DFT (LDA) run on NiCo3B2 [Fmm2] finished: magnetization M = 0.33 Bohr magnetons per atom
LDA (VWN) run on Ta-Mn-Al compound Ta2Mn3Al [P4/mmm] finished: magnetization M = 0.26 Bohr magnetons per atom
DFT-r2SCAN run on manganese tin tantalum oxide (MnSn2TaO8) [Imm2] finished: magnetization M = 0.33 Bohr magnetons per atom
DFT (LDA) run on VMoCl6 [R-3] finished: magnetization M = 0.29 Bohr magnetons per atom
SCAN+rVV10 run on L12 FePt3 [Pm-3m] (remark: not the ground state) finished: magnetization M = 1.13 Bohr magnetons per atom [observed: FePt3 (disordered fcc, Fm-3m): saturation moment per atom = 1 μB (disordered by cold working, low temperature)]
DFT-PBEsol run on Ta-Co compound TaCo5 [Cmmm], ferromagnetic finished: magnetization M = 0.77 Bohr magnetons per atom
DFT-r2SCAN run on Hf-Ti-V compound Hf4TiV [Amm2] finished: magnetization M = 0.50 Bohr magnetons per atom
DFT-r2SCAN run on Lu-Co compound LuCo5 [P6/mmm] finished: magnetization M = 1.32 Bohr magnetons per atom